Crystal, Space group, System, Functional, Energy relative to the unstrained structure [meV atom⁻¹], "Average in-plane normal stress (+ tensile, − compressive) [GPa]"
GaAlAs2, P3m1, (0001) in-plane biaxial strain of +0.75%, PET-OMAD-S+D3(BJ) (machine-learned potential), 1.201, 1.140
WGeO4, Pnna, (010) in-plane biaxial strain of -1%, PBE, 1.688, -1.652